DFT results

[PBEsol] tetragonal VNbMo₆ intermetallic (P4/mmm): electron-phonon resistivity at 300 K = 5.8 μΩ cm
[r2SCAN] tetragonal Ta₃VPt₄ intermetallic (I4/mmm): mean atomic volume = 15.6 A^3/atom
[N12] tetragonal ZrNbZn intermetallic (I4mm): lowest Γ-point phonon frequency excluding acoustic modes (imaginary reported as negative) = 132.2 1/cm
[rVV10] orthorhombic silver zinc chloride (AgZnCl₃) (Cmc2₁) (remark: without LO-TO splitting): maximum zone-center phonon frequency (no LO-TO splitting) = 300 1/cm
[PET-OMat-S (machine-learned potential)] cubic VW intermetallic (Fd-3m), +1.5% biaxial strain in the (111) plane, other dimensions held: strain energy = 9.920 meV per atom, average of the two in-plane principal stresses (tension taken as positive) = 6.933 GPa
[LDA] Ni2In-type Fe₂Ge: electronic DOS in a window of about ±0.2 eV centered on the Fermi energy = 1.094 states/eV per atom, spin polarization near the Fermi level = -41.94 %, max. atomic spin moment m_s = 2.090 μ_B
[PBEsol+D3(BJ)] tetragonal beryllium zinc sulfide (BeZnS₂) (P-4m2), at 3 GPa: calculated energy band gap = 2.78 eV
[r²SCANh] trigonal Mg₃Zn₃S₄Te₂ (P3m1): calculated direct gap E_g,dir = 1.217 eV
[PET-OMat-S (machine-learned potential)] orthorhombic sodium aluminum indium hydride (Na₂AlInH₈) (Amm2): G_Hill = 5.88 GPa, modulus of elasticity (Hill average) = 15.08 GPa, maximum zone-centre vibrational frequency of the computational cell = 1783 1/cm, alloy formation enthalpy from the Cmcm parent compounds NaInH₄ and NaAlH₄ = 2.672 meV per atom, ν (Hill average) = 0.282, aggregate compressional wave velocity V_P = 3.223 km/s
[r²SCAN+rVV10] rhombohedral Sn₄Se₃Te (R-3m): formation enthalpy = -0.39 eV atom⁻¹
[PET-OMAD-S (machine-learned potential)] monoclinic Mg₂Zn₂Se₃Te (Cm): mean atomic volume = 25.7 A^3/atom
[TPSSh] monoclinic Cd₄SeTe₃ (Pm), -0.5% biaxial strain in the (001) plane: calculated direct gap E_g,dir = 1.251 eV
[HSE06] rhombohedral BeMg₃STe₃ (R3m): lowest Γ-point phonon frequency excluding acoustic modes (imaginary reported as negative) = 64.57 1/cm
[HSE06] orthorhombic yttrium indium gallium nitride (YIn₂Ga₂N₅) (Imm2): calculated energy band gap = 1.50 eV
[r2SCAN] tetragonal sodium cadmium titanium oxide (Na₂CdTiO₄) (I-4): static relative permittivity = 6.7
[PBEsol] trigonal Sr₂PI (P-3m1): calculated energy band gap = 1.36 eV
[r2SCAN] GeSnSe2 (P4/mmm): density ρ = 5.844 g/cm^3, mean nearest-neighbour distance = 2.916 angstrom, cell parameter a = 4.125 angstrom, unit-cell parameter c = 5.832 angstrom, average Ge-site bond length (6 nearest neighbors) = 2.917 angstrom
[PBEsol] LaPdAs2 (R-3m): electronic DOS in a window of about ±0.2 eV centered on the Fermi energy = 0.629 states/eV per atom, ⟨v_F⟩ = 3.483 10⁵ m/s, G_Hill = 28.41 GPa, modulus of elasticity (Hill average) = 77.76 GPa, elastic stiffness constant C11 = 160.3 GPa, elastic stiffness constant C12 = 78.57 GPa
[LDA] hexagonal InGaSSe (P6₃mc): formation enthalpy = -0.55 eV atom⁻¹
[PET-OMat-S (machine-learned potential)] rhombohedral Sn₂Ge₃SSe₄ (R3m): K_0 = 33 GPa
[SevenNet-l3i5 (machine-learned potential)] rhombohedral Be₃CdSeTe₃ (R3m) (remark: without LO-TO splitting): maximum zone-center phonon frequency (no LO-TO splitting) = 473 1/cm
[HSE06] monoclinic TaNb₅ intermetallic (C2/m): lowest Γ-point phonon frequency excluding acoustic modes (imaginary reported as negative) = 91.90 1/cm
[r2SCAN] La2Y2PSbBi2 (P2/m): electronic DOS in a window of about ±0.2 eV centered on the Fermi energy = 0.110 states/eV per atom
[HSE06] ZrTaRu2 (P4/mmm) (remark: doubtful): ⟨v_F⟩ = 7.379 10⁵ m/s